First-principles data

Pb6CdTeO10 [C2221, orthorhombic] by DFT (r2SCAN) -> ρ_calc 8.91 g/cc, energy above the lowest-energy combination of other phases 1 meV/atom, crystal binding energy relative to isolated atoms 3.97 eV per atom
Ag2ZrCl6 [P-31m] by r2SCAN+rVV10 -> ρ_calc 4.02 g/cc, energy above the lowest-energy combination of other phases -4 meV/atom, crystal binding energy relative to isolated atoms 3.75 eV per atom
Cs2BeH4 [C2/m, monoclinic] by r2SCAN+rVV10 -> ρ_calc 3.45 g/cc, energy above the lowest-energy combination of other phases 59 meV/atom, crystal binding energy relative to isolated atoms 2.46 eV per atom
RaMgCl4 [I41/a, tetragonal] by r2SCAN+rVV10 -> ρ_calc 3.65 g/cc, energy above the lowest-energy combination of other phases 43 meV/atom, crystal binding energy relative to isolated atoms 4.01 eV per atom
Hg2ZrCl5 [I4/m] by r2SCAN+D4 -> ρ_calc 4.70 g/cc, energy above the lowest-energy combination of other phases 84 meV/atom, total density of states (TDOS) at EF 0.06 per eV per atom
LiNdSb2 [P4/nmm, tetragonal] by r2SCAN+rVV10 -> ρ_calc 6.45 g/cc, energy above the lowest-energy combination of other phases -24 meV/atom, total density of states (TDOS) at EF 0.25 per eV per atom
MgHfWO6 [P312, trigonal] by DFT (r2SCAN) -> ρ_calc 7.90 g/cc, crystal binding energy relative to isolated atoms 6.62 eV per atom
Li3V2OF7 [Cm, monoclinic] by r2SCAN+U -> ρ_calc 3.15 g/cc, energy above the lowest-energy combination of other phases 63 meV/atom
Ga2Ti7O6 [C2/m, monoclinic] by r2SCAN+rVV10 -> ρ_calc 5.39 g/cc, energy above the lowest-energy combination of other phases -4 meV/atom, crystal binding energy relative to isolated atoms 6.24 eV per atom, total density of states (TDOS) at EF 0.33 per eV per atom
NbTe2 [P63/mmc, hexagonal] by DFT (r2SCAN) -> ρ_calc 6.58 g/cc, energy above the lowest-energy combination of other phases -60 meV/atom, crystal binding energy relative to isolated atoms 4.19 eV per atom, total density of states (TDOS) at EF 0.23 per eV per atom [observed: NbTe2 (hexagonal): density 7.6 g/cm³ (298 K)]
RbNbO3 [R3m, rhombohedral] by DFT-PBEsol -> ρ_calc 5.60 g/cc
Li2MgPdO3 [Pmmm, orthorhombic] by DFT (r2SCAN) -> ρ_calc 4.52 g/cc, energy above the lowest-energy combination of other phases 76 meV/atom, crystal binding energy relative to isolated atoms 4.34 eV per atom
Sc3ZnC [Pm-3m] by DFT (r2SCAN) -> ρ_calc 3.88 g/cc, energy above the lowest-energy combination of other phases 9 meV/atom, crystal binding energy relative to isolated atoms 4.75 eV per atom, total density of states (TDOS) at EF 0.59 per eV per atom
PbCdF4 [R-3m, rhombohedral] by DFT (r2SCAN) -> ρ_calc 7.27 g/cc, energy above the lowest-energy combination of other phases 25 meV/atom, crystal binding energy relative to isolated atoms 3.73 eV per atom
Li2Pt3Al6 [P-3m1, trigonal] by DFT-PBEsol -> ρ_calc 7.81 g/cc, total density of states (TDOS) at EF 0.28 per eV per atom
SrPtP [P63/mmc, hexagonal] by r2SCAN+rVV10 -> ρ_calc 8.00 g/cc, energy above the lowest-energy combination of other phases 19 meV/atom, crystal binding energy relative to isolated atoms 5.10 eV per atom, total density of states (TDOS) at EF 0.49 per eV per atom